DFT results

According to optB88-vdW on rev-vdW-DF2 geometries, an ordered monolayer of the carboxylic acid C11H5F17O2 (R-COOH → RCOO* + H*, R = 1H,1H,2H,2H-perfluorodecyl, H* on a surface anion) on bare anatase TiO2(101) (2.07 molecules per nm², 2 per cell) (remark: not checked against measurements) has a reaction energy per molecule relative to the uncoated surface and gas-phase molecules (negative = favorable) of -2.57 eV.
At the rev-vdW-DF2 level, the surface reaction SiH3OC(CH3)(CHC(CH3)(O))_ads → acac_ads + SiH3_ads on Ir(211) (acac: acetylacetonate) (remark: this method missed its lab check; a lower, chelated state may have been missed; the path may rise further; the barrier may be far too high, as the path may not begin at the reactant's lowest pose; it probably has a faster way to split; only an estimate, as no saddle converged; a reactant or product has no intact minimum; further bonds break past the saddle) shows a forward activation barrier from the adsorbed reactant of 0.34 eV.
According to r2SCAN+rVV10, Rh3 adsorbed on single-layer 1T-PtSe2 (energetically preferred flat adsorption geometry) (remark: the flat form isn't level) has a shortest Rh-Rh distance in the cluster of 2.47 Å, a shortest interatomic distance to Se in the surface of 2.29 Å, a Q_Bader of the cluster of 0.22 e, a sum of the Hirshfeld spin moments of the cluster atoms of 1.1 μB and a cluster–support adhesion energy, E_adh (gas-phase cluster fixed in the adsorbed geometry as reference, positive for binding) of 5.80 eV.
According to r²SCAN, Co substituting for Al at the (110) antiphase boundary in RhAl in #221 (R = 1/2[1-11], after in-plane sliding away from the ideal structure) (remark: not checked against measurements) has a segregation energy at the site closest to the fault plane (negative = bound) of 0.331 eV and a segregation energy at the lowest-energy site near the fault (negative = bound) of 0.217 eV.
At the HSE06 on r2SCAN+rVV10 geometries level, single-layer CuInP2S6 with the CuInP2S6 structure (+4% in-plane biaxial strain, relaxation started from the polar phase, upward polarization) (remark: not checked against measurements) shows an out-of-plane polarization P_2D (positive upward) of 4.560 pC/m and a step in the planar-averaged electrostatic potential, upper vacuum minus lower of 0.515 V.
According to harmonic transition-state theory on rev-vdW-DF2, ligand dissociation over Si-terminated NiSi2(111) (*Ni(CH3NC(CH2)NCH3) → *Ni + *CH3NC(CH2)NCH3) (remark: this method missed its lab check on barriers) has a log10 of the rate constant of the forward reaction in s⁻¹ at 200 °C of 3.5, a log10 of the rate constant of the forward reaction in s⁻¹ at 300 °C of 5.1, a log10 of the rate constant of the forward reaction in s⁻¹ at 400 °C of 6.2 and a log10(k_rev/s⁻¹) at 300 °C, per site at unit coverages of 2.4.
According to HSE, a Si vacancy near the interface of SiO2 on the polar faces of 4H-SiC (model 4) (3.8 Å into the 4H-SiC from interface 2, the C face, (000-1), of 4H-SiC against SiO2, at a site bonded to 4 C) (remark: one site in one model) has a net spin magnetic moment in charge state -2 of 2 μB, a d(C–C), shortest across the vacancy in the -2 charge state of 3.32 Å and a largest Hirshfeld-projected spin on any one atom, an C atom, charge state -2 of 0.55 μB.
At the HSE06-D3(BJ)//r2SCAN+rVV10 level, the reaction Sc* + 3 F* + 3 HCl(g) → Sc vacancy + ScCl3(g) + 3 HF(g) at a top Sc atom (originally bonded to 6 F) on sixfold-coordinated site on ScF3(100) (surface area of 1.62 nm² per cell) (remark: r2SCAN+rVV10 missed its lab check on which materials etch; includes a rearrangement of the surface; the vacancy's form may be peculiar to r2SCAN+rVV10) shows an energy of the overall reaction per atom removed of 5.30 eV.
According to LC-ωPBE-D3(BJ)/SMD//B3LYP-D4, Si–N bond cleavage by aqueous HF2⁻ in the silicon nitride cluster model Si(NH2)2F-NHSiH3 (1 further explicit water, etchant at 1 mol/L, associative path) (remark: this method missed its lab check; with so few waters the separated reactants lie too high, so the etchant seems too reactive) has a relative Gibbs energy of the pre-reactive complex (25 °C, separated reactants as zero) of 28.5 kJ mol⁻¹, a free energy of TS1 (Si–F formation with H transfer) relative to the isolated reactants at 25 °C of 49.0 kJ mol⁻¹, a G_rel of the 1st intermediate (adduct, T = 25 °C, referenced to separated reactants) of 27.7 kJ mol⁻¹, a free energy of intermediate 2 (an adduct) with respect to the isolated reactants at 25 °C of -9.4 kJ mol⁻¹, a Gibbs energy ΔG of transition state 3 (silicon–fluorine bond formation) at 25 °C with respect to the reactants at infinite separation of 40.4 kJ mol⁻¹ and a G_rel of the 3rd intermediate (adduct, T = 25 °C, zero at isolated reactants) of -7.5 kJ mol⁻¹.
According to HSE06 + Boltzmann transport with a constant relaxation time, PdAsSe in #198 (relaxed using the r2SCAN functional) (remark: the same calculation in r2SCAN missed its lab check on Hall coefficients for a constant mean free path; the mean Hall coefficient's sign depends on the scattering that is assumed) has an initial slope dρ_H/dB of the ordinary Hall resistivity at 295 K (negative if electron-like) of -2.98 ×10⁻¹⁰ m³/C.
At the RPBE on r2SCAN geometries level, the midpoint of the γ-line for 1/6[11-2] slip on (111) in a disordered fcc Cu0.833Ga0.167 solid solution (no segregation) (remark: not checked against measurements) shows a GSF energy of 111 mJ/m².
According to r2SCAN+rVV10, the band of the O-H stretch of hydrogen-bonded OH2 bonded to Al (the 5th highest in wavenumber of 6 such; one mode per cell) on AlN(0001) with three OH and one H2O per four surface Al atoms (one adsorbate on each) (in-plane cell area of 1.0 nm²) (remark: the slab has an unscreened polarization field; noisy force constants) has a Cartesian spring constant between the bonded atoms along the internuclear axis of 25.6 eV/Å².
At the BEEF-vdW on rev-vdW-DF2 geometries level, an ordered monolayer of the phosphonic acid C8H19O3P (R-PO(OH)2 → RPO3H* + H*, R = octyl, H* on a surface anion) on pristine m-HfO2(-111) (Γ = 4.58 molecules nm⁻², 2/cell) (remark: this kind of calculation missed its lab check; such changes were mostly too negative; a proton has passed between the heads, so the equation gives their average form) shows a work function change upon coating (vacuum level shift, no band bending) of -1.29 eV.
According to r²SCAN, an O atom (bonded to 1 In and 3 Zn; 2.87 Å from the defect) at an O vacancy holding one H (charge -1; as H on metal; the missing O was bonded to 4 Zn; nearest metals Zn at 1.8 Å, Zn at 1.9 Å, Zn at 2.4 Å, Zn at 2.6 Å and Zn at 3.2 Å) in a-In-Zn-O (cation ratio In:Zn = 1:5) (remark: such values missed their lab check; a learned potential made the glass; it may ionize in a larger cell; metals trap two of the electrons, and in HSE06 such forms are almost never as stable as charge +1) has a C_Q(¹⁷O) of 2.91 MHz and an electric field gradient asymmetry parameter of 0.25.
According to r2SCAN+rVV10, an N atom (in C10H24N3W; bonded to C and W; one of 2 alike) of the adsorbed product of the step N-H* + W(NtBu)2(NMe2)2 → N-W(NtBu)2(NMe2)* + HNMe2 on β-Si3N4(0001) with 6.0 NH2 and 6.0 NH per nm² (coverage 0.67 per nm²) (remark: the product may have lower forms) has a N-C bond distance of 1.45 Å, a N-W bond distance of 1.78 Å and a Δz above the uppermost heavy atom of the adsorbate-free surface of 2.4 Å.
At the rev-vdW-DF2//r2SCAN+rVV10 level, the reaction SiMe2(C2H4CF3)(NMe2) → C7H15F3NSi* + H* (by C-H scission; SiMe2(C2H4CF3)(NMe2) = (dimethylamino)dimethyl(3,3,3-trifluoropropyl)silane) on W (110), bare (A = 1.13 nm² per cell) (remark: r2SCAN+rVV10 missed its lab check on barriers) shows an activation energy E_a referenced to the adsorbed state of 0.34 eV and a TS energy relative to separated reactants of -0.87 eV.
At the r2SCAN ΔSCF on r2SCAN+rVV10 geometries level, a C atom (bonded to 3 H and Si; one of 3 alike) of intact adsorbed SiMe3Cl on clean RuAl(110) surface (coverage = 1.00/nm2) (remark: not checked against measurements; at best metastable, as a reacted form is lower) shows an initial-state part of the C 1s shift (relative to C bonded to 3 H and Si in gaseous SiMe3Cl, after adding the adsorbate-free surface's work function) of 1.13 eV.
At the r2SCAN with spin–orbit coupling level, CdPd3O4 in Pm-3n (r2SCAN structure) (remark: it has a gap, or nearly one, in some functional, so may be no metal) shows a Sharvin conductance per unit area through the (001) plane of 0.0583 ×10¹⁵ S/m², a Sharvin conductance per unit area through the (110) plane of 0.0585 ×10¹⁵ S/m² and a Sharvin conductance per unit area through the (111) plane of 0.0592 ×10¹⁵ S/m².
According to HSE06 band edges on the r2SCAN+rVV10 line-up, a P4mm KNbO3(001) slab between two SrO-terminated SrMoO3(001) electrodes held at the same potential (monodomain ferroelectric of 17 cation planes with NbO2 terminations, cubic-perovskite-type SrMoO3 epitaxially strained to it, atomically sharp interfaces) (remark: this method missed its lab check; sensitive to the k-mesh; carriers spilled into the film in r2SCAN+rVV10, so barriers and fields reflect a pinned band edge, not the interface; rough, as the potential in the film isn't linear) has a φ_Bn at the interface where P points from the electrode into the film of -0.16 eV, a conduction-band offset from the electrode Fermi level (P toward the interface) of -0.15 eV, a hole Schottky barrier height with polarization pointing away from the interface of 3.04 eV and a p-type Schottky barrier with polarisation pointing towards the interface of 3.04 eV.
At the HSE level, Cd_Si in 3C-SiC in #216 shows a zero-phonon energy for electron capture at a centre of charge 0 of 1.21 eV, a reorganisation energy λ for electron capture by a centre of charge 0 of 0.27 eV, an average vibrational quantum for electron capture by a centre of charge 0 of 70 meV, a lower-bound estimate of the Huang–Rhys parameter S for electron trapping in charge state 0 of 3.8, a configuration-coordinate crossing-point barrier for electron capture by the 0 charge state of 0.81 eV and an emission peak energy for radiative electron capture in charge state 0 of 0.94 eV.
According to PBE0-D3(BJ) on r2SCAN+rVV10 geometries, the reaction Hf-O + HF → Hf-F + H-O of one molecule with one Hf-O bond in amorphous phase of HfAl2O5 (one scissile bond of 2.01 Å picked for a low-energy TS, attacked Hf centre bearing 6 O, departing O bearing 2 Al and 1 Hf at 107° and 136° to the scissile bond) (remark: a learned potential made the glass) has a computed Γ-point band gap of the cell before the molecule is introduced of 6.43 eV.
At the rev-vdW-DF2 level, Br substituting for one Ru atom 2.3 Å beneath the stepped Ru(10-15) surface (remark: metastable, as the impurity lies over 1 eV lower away from the site) shows a Br z-coordinate relative to the top atoms of the clean slab (positive towards vacuum) of -1.69 Å, a Br off-centering distance of 0.69 Å, a shortest Br–Ru distance of 2.40 Å, an AIM atomic charge q_Br of -0.18 e and a maximum relaxation distance of any host atom of 0.34 Å.
At the RPBE//rev-vdW-DF2 level, SiHCl adsorbate on NbSi2(10-12), Si-terminated (remark: the same calculation in rev-vdW-DF2 missed its lab check) shows a formation energy relative to SiH4(g), HCl(g) and H2(g) of -1.16 eV.
At the ωB97M-V//ωB97X-D3(BJ) level, gaseous MoI4 (name: molybdenum tetraiodide) (remark: not checked against measurements) shows an adiabatic electron affinity E_ea of 3.29 eV.